First-principles data

| Crystal | Space group | Case | Functional | Result |
|---|---|---|---|---|
| C$_6$H$_6$BIO$_2$ | P-1 | at 1.5 GPa | r²SCAN+D3(BJ) | hole conductivity effective mass (directional harmonic mean) 2.550 m0 |
| CSe$_2$ (carbon diselenide) | Pa-3 | - | vdW-DF2 | energy relative to the R-3c phase 964.3 meV per atom |